Formula	System	Functional	Remark	Result
isolated system of one neutral beryllium atom and one neutral lanthanum atom	lowest electronic state found, head-on collision, vs. center-of-mass energy	scalar-relativistic Hartree-Fock	not checked against measurements	r_min at 1000 eV 0.3851 Å; r_min at 3000 eV 0.2393 Å
an isolated pair of neutral C and Mg atoms	lowest electronic state found, head-on collision, by centre-of-mass energy	scalar-relativistic LDA	not checked against measurements	r_min at 1000 eV 0.2697 Å; r_min at 3000 eV 0.1468 Å
isolated system of one neutral magnesium atom and one neutral aluminum atom	lowest electronic state found, head-on collision, vs. center-of-mass energy	scalar-relativistic PBE0	not checked against measurements	r_min at 1000 eV 0.3556 Å; r_min at 3000 eV 0.2186 Å
isolated system of one neutral technetium atom and one neutral osmium atom	lowest electronic state found, head-on collision, vs. center-of-mass energy	scalar-relativistic ωB97M-V	not checked against measurements	r_min at 300 eV 0.948 Å; r_min at 1000 eV 0.722 Å; r_min at 3000 eV 0.530 Å
isolated system of one neutral technetium atom and one neutral hafnium atom	lowest electronic state found, head-on collision, vs. center-of-mass energy	scalar-relativistic PBE0	not checked against measurements; lacks spin-orbit coupling, which matters here	r_min at 1 eV 1.674 Å; r_min at 3 eV 1.620 Å; r_min at 10 eV 1.508 Å; r_min at 30 eV 1.352 Å; r_min at 100 eV 1.138 Å
an isolated pair of neutral Kr and La atoms	lowest electronic state found, head-on collision, by centre-of-mass energy	scalar-relativistic Hartree-Fock	not checked against measurements	r_min at 1 eV 2.774 Å; r_min at 3 eV 2.409 Å; r_min at 10 eV 2.008 Å; r_min at 30 eV 1.652 Å; r_min at 100 eV 1.283 Å; r_min at 300 eV 0.967 Å
isolated system of one neutral rhodium atom and one neutral tellurium atom	lowest electronic state found, head-on collision, vs. center-of-mass energy	scalar-relativistic ωB97M-V	not checked against measurements	r_min at 1 eV 1.913 Å; r_min at 3 eV 1.839 Å; r_min at 10 eV 1.682 Å; r_min at 30 eV 1.480 Å; r_min at 100 eV 1.221 Å; r_min at 300 eV 0.970 Å
an isolated pair of neutral Y and Pd atoms	lowest electronic state found, head-on collision, by centre-of-mass energy	scalar-relativistic LDA	not checked against measurements	r_min at 1000 eV 0.675 Å; r_min at 3000 eV 0.4772 Å
isolated system of one neutral yttrium atom and one neutral osmium atom	lowest electronic state found, head-on collision, vs. center-of-mass energy	scalar-relativistic LDA	not checked against measurements; lacks spin-orbit coupling, which matters here	r_min at 1 eV 1.651 Å; r_min at 3 eV 1.611 Å; r_min at 10 eV 1.515 Å; r_min at 30 eV 1.368 Å; r_min at 100 eV 1.154 Å
an isolated pair of neutral Al and Sc atoms	lowest electronic state found, head-on collision, by centre-of-mass energy	scalar-relativistic PBE0	not checked against measurements	r_min at 1 eV 1.983 Å; r_min at 3 eV 1.803 Å; r_min at 10 eV 1.485 Å; r_min at 30 eV 1.214 Å; r_min at 100 eV 0.929 Å; r_min at 300 eV 0.647 Å
isolated system of one neutral lithium atom and one neutral tantalum atom	lowest electronic state found, head-on collision, vs. center-of-mass energy	scalar-relativistic LDA	not checked against measurements	r_min at 300 eV 0.529 Å; r_min at 1000 eV 0.3467 Å; r_min at 3000 eV 0.2182 Å
an isolated pair of neutral Cl and Ti atoms	lowest electronic state found, head-on collision, by centre-of-mass energy	scalar-relativistic MP2	not checked against measurements	r_min at 10 eV 1.419 Å; r_min at 30 eV 1.209 Å; r_min at 100 eV 0.930 Å; r_min at 300 eV 0.708 Å; r_min at 1000 eV 0.4657 Å; r_min at 3000 eV 0.3046 Å
an isolated pair of neutral Cr and Rh atoms	lowest electronic state found, head-on collision, by centre-of-mass energy	scalar-relativistic r²SCAN	not checked against measurements	r_min at 1000 eV 0.597 Å; r_min at 3000 eV 0.4157 Å
isolated system of one neutral yttrium atom and one neutral lead atom	lowest electronic state found, head-on collision, vs. center-of-mass energy	scalar-relativistic r²SCAN	not checked against measurements; lacks spin-orbit coupling, which matters here	r_min at 1 eV 2.205 Å; r_min at 3 eV 2.075 Å; r_min at 10 eV 1.845 Å; r_min at 30 eV 1.579 Å; r_min at 100 eV 1.261 Å
isolated system of one neutral rubidium atom and one neutral silver atom	lowest electronic state found, head-on collision, vs. center-of-mass energy	scalar-relativistic CCSD(T)	not checked against measurements	r_min at 1000 eV 0.672 Å; r_min at 3000 eV 0.4743 Å
pair of neutral Tl atoms in vacuum	lowest electronic state found, head-on collision, vs. center-of-mass energy	scalar-relativistic CCSD(T)	not checked against measurements; lacks spin-orbit coupling, which matters here	r_min at 1 eV 2.247 Å; r_min at 3 eV 2.097 Å; r_min at 10 eV 1.864 Å; r_min at 30 eV 1.618 Å; r_min at 100 eV 1.338 Å